formula & space group & system & expt. & theory & remark & result \\
\hline
Sn₃SiGe₄ & Cm & - & - & PBE0 & doubtful: the k-mesh, or the interpolation on it, may be too coarse & calculated direct band gap 0.465 eV \\
YInGa2O6 & R3 & - & - & DFT-PBEsol & - & lowest zone-center optical phonon frequency (negative if imaginary) 131.9 cm^-1; ⟨ε_∞⟩ 4.569; zero-frequency electronic refractive index (directional average) 2.138; Δn (n_e − n_o) -0.074 \\
PdNi₃Si₄ & Pm & ε_[100] = -0.5%, uniaxial & - & GFN1-xTB (tight binding) & doubtful: it relaxed to a cell whose proportions differ from the given one's by over 8% & volume per atom 14.4 A^3/atom \\
Mo₂VReS₈ & P6̄m2 & - & - & HSEsol & - & largest local spin magnetic moment μ_spin 0.904 μB \\
Ba2OsGaO6 & Fm-3m & - & - & LAK & not the ground state; doubtful: a missing or small moment may come from starting with too little spin, or none & calculated electronic band gap 0.00 eV \\
Sc2Ge2Te5 & P-3m1 & - & - & GLLB-SC & - & m_h* (harmonic average over directions) 0.538 mₑ \\
Sc5N4P & I4/m & +2.25% biaxial strain in the (001) plane, other dimensions held & - & DFT-PBE & doubtful & total energy per atom referenced to zero strain 15.52 meV/atom \\
manganese diboride (MnB₂) & P6/mmm & - & saturation moment per atom 0.0833 μB (AlB2 type, bulk magnetic measurements) & BLYP & not the ground state & net magnetization 0.63 Bohr magnetons per atom \\
Ga₇AlP₈ & P3m1 & (0001) plane strained biaxially by -1% & - & revPBE & - & m_h* (harmonic average over directions) 0.263 mₑ; total energy per atom referenced to zero strain 2.520 meV/atom; mean in-plane stress σ_∥ (positive = tensile) -1.870 GPa \\
TaNbBi₂ & Pc & - & - & DFT-PBEsol & - & volume per atom 22.4 A^3/atom \\
Li₆O₂ClI & P4/mmm & - & - & MACE-MPA-0 (machine-learned potential) & - & volume per atom 13.4 A^3/atom \\
molybdenum mononitride (MoN) & P6₃/mmc & (0001) plane strained biaxially by -2.4% & - & LDA (VWN) & - & DOS near E_F (about ±0.2 eV) 0.368 states/eV per atom \\